Simulation summary

When the etch step *Hf + *OH + HF(g) + HF(g) → *Hf-F + HF(g) + H2O(g) (HF turning OH into H2O, with a second HF as the proton's relay) on hydroxylated monoclinic HfO2(-111), with 2.3 terminal OH and 2.3 bridging OH per nm² (1.31 nm² cell) is calculated with RPBE//r2SCAN+rVV10 (remark: not checked against measurements), the reaction energy ΔE = E(separated products) − E(separated reactants) is -0.42 eV, the energy of reaction at the most favorable site found, from isolated reactants to desorbed products is -0.71 eV and the ΔE_rxn (separated reactants → adsorbed products, before desorption) is -1.51 eV.
When hydroxylated β-Ga2O3(010), with 5.8 terminal OH and 5.8 bridging OH per nm², after adsorbing 5.8 HF per nm² (1.37 nm² cell) is calculated with r2SCAN+rVV10 (remark: the starting surface has a lower form), the mean Bader charge of added F bonded to 1 Ga is -0.79 e and the mean F-Ga bond distance for added F coordinated to 1 Ga is 1.911 angstrom.
We ran r2SCAN+rVV10 on polar orthorhombic (Pca21) ZrO2 with La on 6.25% of the cation sites and compensating vacancies on 1.56% of the O sites (+1% biaxially strained (111) film, disorder represented by a single Zr30La2O63 SQS, concerted polarization flip along the tetragonal pathway) (remark: this method missed its lab check; the tetragonal structure is distorted; real films switch at far lower fields) and found that its intrinsic coercive field for forward switching, from the steepest slope of the energy path is 8.5 MV/cm and its intrinsic switching field from the maximum slope of the energy path, backward is 3.7 MV/cm.
We ran r2SCAN-D4//rev-vdW-DF2 on gaseous InC8H18NO in the saturated vapor over solid In2(C6H12NO)2(Me)4 (C6H12NO has SMILES CC([O-])=NC(C)(C)C) (molecular crystal, space group P-1, hypothetical packing copied from the Al analogue) (remark: the same calculation in rev-vdW-DF2 missed its lab check on differences between like compounds; melting and decomposition are ignored; this method overstates metal-organics' vapor pressures, on average over tenfold) and found that its mol. frac. at temp. where VP is 1 Torr is 0.23.
We ran r2SCAN on r2SCAN+rVV10 geometries on the reaction Ga-O + CH3OH → Ga-OCH3 + H-O of one molecule with one Ga-O bond in a-InGaZnO4 (at one 1.91 Å bond chosen for a low-energy saddle point, where the Ga under attack has 5 O neighbours and the leaving O has 2 Ga and 1 In, its other bonds lying at 104° and 105° to this one) (remark: not checked against measurements; a learned potential made the glass; other bonds change too; the search is unsure in glasses with a metal) and found that its initial-state energy (molecule next to the bond) referenced to the free gas and the bare glass is 0.92 eV.
We ran DD-r2SCAN on Mg on In's site next to a vacancy of In in bixbyite In2O3 in Ia-3 (on the In site with 6 O neighbours at a mean 2.18 Å and the In site with 6 O neighbours at a mean 2.19 Å, net spin 0 μB at charge -2 and 1 μB at charge -3, in a metastable form at charge -2) (remark: one charge is never the lowest (negative U); the pair isn't bound at some charges) and found that its charge-state transition level (-2/-3) referenced to the VBM is 2.51 eV and its charge-state transition level (-2/-3) under the CBM is 1.01 eV.
We ran harmonic transition-state theory on rev-vdW-DF2 on the reaction AlBrI3* → AlI3* + Br* on Al-terminated D023-ZrAl3(110) (remark: this method missed its lab check on barriers; only an estimate, as no saddle converged; further bonds break past the saddle) and found that its log10 k_f(200 °C) in s⁻¹ is 6.5, its log10 k_f(300 °C) in s⁻¹ is 7.6, its log10 k_f(400 °C) in s⁻¹ is 8.3 and its log10(k_rev/s⁻¹) at 300 °C, per site at unit coverages is -3.2.
We ran PBEsol on HSE06 geometries on the N_O–F_i complex in monoclinic zirconium dioxide in P21/c, No. 14 (charge -1, spin 1/2, on the O site with 3 Zr at a mean 2.09 Å, about C1 symmetry, nucleus: Zr with 6 O at 2.07 to 2.35 Å, 1 N at 2.13 Å and 1 F at 2.54 Å, 2.13 Å from the atom with the most spin) (remark: this charge is never the stable one) and found that its C_Q(⁹¹Zr) is -48.6 MHz and its ∫(ρ↑ − ρ↓) dV over the atom's Voronoi cell is -0.001 electrons.
When thermal ALD of TiSi2 on Si/Ti-terminated C54-TiSi2(131) (axes a < b < c) from TiCl4, then Si2Cl6, then H2 (doses: 10 Pa for 2 s then 100 Pa for 10 s then 100 Pa for 10 s, with 5 s purges) is calculated with a mean-field microkinetic model on RPBE//rev-vdW-DF2 (worse than guessing on published processes) (remark: this model missed its lab check; some by-products' volatility is assumed; no growth of TiSi2; that may be false, as this functional puts deposition too far uphill), the net Si growth per cycle at 100 °C is 0.00 atoms/nm², the net Ti growth per cycle at 100 °C is 0.00 atoms/nm², the net Si growth per cycle at 200 °C is 0.00 atoms/nm², the net Ti growth per cycle at 200 °C is 0.00 atoms/nm², the net Si growth per cycle at 300 °C is -0.18 atoms/nm² and the net Ti growth per cycle at 300 °C is -0.088 atoms/nm².
We ran DFT (r2SCAN) on a Zn atom (bonded to 4 O at 1.92 to 2.13 Å) in non-crystalline Ga-Zn oxide of metal composition Ga:Zn = 1:5 (undefected host, quenched structure no. 4) (remark: such values missed their lab check; a learned potential made the glass) and found that its C_Q(⁶⁷Zn) is 20.8 MHz and its asymmetry η_Q of the quadrupole coupling tensor is 0.47.
When interstitial Pt in a-SiCN:H with 39 at.% H (defect charge -1, E_F at mid-gap, mean over cells (lowest-energy site in each)) is calculated with DD-PBE0 on r2SCAN geometries (remark: not checked against measurements; the glass is a bond-switching model), the incorporation energy relative to an isolated Pt atom is -2.94 eV.
We ran hybrid DFT (HSE06) on As on Ga's site in free-standing monolayer GaS (remark: a charge is only barely stable) and found that its favored charge state with the Fermi energy at the gap centre is 0.00 e, its q_max (stable charge states) is 2 e and its q_min (stable charge states) is -2 e.
We ran r2SCAN on HSE06 geometries on the point defect Tc_Ti in rutile titania (charge 0, spin 3/2, about D2h symmetry, nucleus: Tc with 6 O at 1.99 to 2.00 Å, part of the defect and with the most spin) (remark: not checked against measurements) and found that its ⁹⁹Tc quadrupole coupling χ = eQV_zz/h is -7.41 MHz.
We ran LAK on r2SCAN geometries on an O atom (bonded to 3 In; 2.86 Å from the defect) at interstitial H (charge -1; as H on metal; nearest metals Ga at 1.8 Å, In at 1.9 Å, Zn at 3.0 Å, In at 3.4 Å and In at 3.4 Å) in a-InGaZnO (In:Ga:Zn = 3:1:1) (remark: such values missed their lab check; a learned potential made the glass; usually not the lowest form at this charge) and found that its ¹⁷O quadrupole coupling C_Q (eQV_zz/h) is 4.54 MHz.
When the Ti_Si–v_N complex in β-silicon nitride in P63/m, No. 176 (charge +3, on the N site with 3 Si at 1.73 Å, atom: Ti with 4 N at 1.85 to 2.27 Å, part of the defect) is calculated with HSE06 ΔSCF on r2SCAN geometries (remark: such values missed their lab check, which had only other elements), the Ti 2p core-level binding energy shift relative to substitutional Ti on the Si site in charge state 0 is 1.98 eV.
When a Si dangling bond (backed by two C and one N) with added SH near the interface of nitrided SiO2 on 4H-SiC(11-20) (0.7 Å deep in the 4H-SiC, measured from interface 1) is calculated with HISS (remark: one site in one model; the site was built around H, so may be tight; a lower structure may be missing; its depth differs with its charge; not checked against measurements), the E_b (positive if bound) relative to an isolated SH radical at fixed charge 0 is 3.34 eV, the binding energy (positive if bound) relative to a free SH radical (Fermi level at the VBM of 4H-SiC) is 1.70 eV, the binding energy (positive if bound) relative to a free SH radical (Fermi level at mid-gap of 4H-SiC) is 3.34 eV and the binding energy (positive if bound) relative to a free SH radical (Fermi level at the CBM of 4H-SiC) is 2.88 eV.